Calculated properties

* Y2MgAg3 (#164): DFT-PBEsol phonon-limited resistivity at 300 K along the best direction 58.89 μΩ cm, ratio of the highest to the lowest resistivity by direction 1.23, phonon-limited resistivity at 77 K by Ziman's formula 15.30 μΩ cm, rise of the phonon-limited resistivity with temperature at 300 K 0.341 % per K, Drude lifetime of the electrons at 300 K 6.3 fs, plasma energy in PBEsol 3.39 eV